Se2 Te2 Y3 (#12)
functional: r2SCAN+rVV10
C$_{44}$: 21.9 GPa
C$_{55}$: 38.6 GPa
C$_{66}$: 35.5 GPa
C$_{15}$: -6.8 GPa
C$_{25}$: -9.6 GPa
C$_{35}$: 21.8 GPa

Cl8 In1 Li5 (#216)
functional: r²SCAN
E$_{hull}$: 47 meV per atom
cohesive energy: 3.31 eV atom⁻¹
theoretical density: 2.45 g/cm3